DFT results

TM gives Ag1 Al4 Ba2 Mg1 in C2/m a D(E) averaged from about 0.2 eV below to about 0.2 eV above EF of 0.690 states/eV per atom.

HSE06 predicts that Ca1 Ga1 Ir1 Sn1 in Cmc21 (pressure: 1 GPa) has a D(E) averaged from about 0.2 eV below to about 0.2 eV above EF of 0.367 states/eV per atom.

r2SCAN gives Al4 Pt5 Rh1 in P4/mmm (remark: doubtful) a D(E) averaged from about 0.2 eV below to about 0.2 eV above EF of 0.634 states/eV per atom.

PBEsol predicts that Ga1 Gd1 Rh1 in P-62m (fixed LaRhGa cell) has a D(E) averaged from about 0.2 eV below to about 0.2 eV above EF of 0.799 states/eV per atom, a spin polarization near the Fermi level of -2.13 % and a maximum local spin moment of 6.817 Bohr magnetons.

LDA (VWN) gives Cu1 La1 Pd1 Zn1 in R3m a D(E) averaged from about 0.2 eV below to about 0.2 eV above EF of 0.617 states/eV per atom and a Fermi-surface average of vF of 4.876 10⁵ m/s.

LDA gives Al1 Fe4 Hf3 in R-3m a D(E) averaged from about 0.2 eV below to about 0.2 eV above EF of 0.966 states/eV per atom.

r2SCAN predicts that EuGe2-type BaSi2 (-1.6% [11-20] uniaxial strain) has a D(E) averaged from about 0.2 eV below to about 0.2 eV above EF of 0.282 states/eV per atom, a Fermi-surface average of vF of 5.739 10⁵ m/s, a strain-induced change in total energy of 1.920 meV per atom and an applied uniaxial stress (σ > 0 for tension) of -1.580 GPa.

HISS gives C2 Cd1 Si1 Ti4 in P-6m2 a D(E) averaged from about 0.2 eV below to about 0.2 eV above EF of 0.290 states/eV per atom.

WC gives C2 N1 O1 Zr4 in R-3m a D(E) averaged from about 0.2 eV below to about 0.2 eV above EF of 0.338 states/eV per atom.

PBEsol gives In1 Ni2 Ti2 in P4/mbm a D(E) averaged from about 0.2 eV below to about 0.2 eV above EF of 0.635 states/eV per atom.

MS2 predicts that As3 B2 Ga2 Sb1 in P3m1 has a D(E) averaged from about 0.2 eV below to about 0.2 eV above EF of 0.154 states/eV per atom.

PBEsol predicts that Ag5 Al1 Pd3 in Imm2 (biaxially strained by +2.4% in the (010) plane) has a D(E) averaged from about 0.2 eV below to about 0.2 eV above EF of 0.319 states/eV per atom, a strain-induced change in total energy of 10.61 meV per atom and a mean biaxial stress (tension positive) of 4.574 GPa.